Simulation summary

4H-SiC (space group P63mc), N on C's site next to Ti on Si's site, 4H polytype, charge 0, spin 1/2, on the hexagonal site of C and the quasi-cubic site of Si, about Cs symmetry, nucleus: Ti with 3 C at 2.01 to 2.13 Å and 1 N at 2.11 Å, part of the defect and with the most spin / r²SCAN on HSE06 geometries / local spin population from Voronoi analysis: 0.794 electrons
monoclinic HfO2, Nb atom occupying a Hf lattice site neighboring a F atom occupying an O lattice site (Nb_{Hf}–F_{O}), charge 0, spin 1, on the O site with 3 Hf at a mean 2.08 Å, about C1 symmetry, nucleus: Hf with 7 O at 2.04 to 2.26 Å, 3.33 Å from the atom with the most spin / r²SCAN on HSE06 geometries / local spin population from Voronoi analysis: 0.013 electrons